Simulation summary

compound; case; functional; remark; ¹⁷O quadrupole coupling C_Q (eQV_zz/h) [MHz]
a-InGaZnO₄ (cooling rate 3 K/ps); "O atom (bonded to 2 In and 1 Zn; 2.66 Å from the defect) at interstitial H (charge -1; as H on metal; nearest metals Zn at 1.6 Å, Zn at 1.7 Å, Ga at 2.7 Å, In at 2.9 Å and In at 3.3 Å)"; HSE06 on r²SCAN geometries; "such values missed their lab check; a learned potential made the glass; usually not the lowest form at this charge"; 4.91